Simulation summary

NbVO5 (Ama2) by PBEsol => energy relative to the composition-weighted average of V2O5 and Nb2O5 in their Cc forms -29.57 meV/atom
VNb3O10 (P1, no. 1) by r2SCAN => energy relative to the composition-weighted average of V2O5 and Nb2O5 in their Cc forms -15.41 meV/atom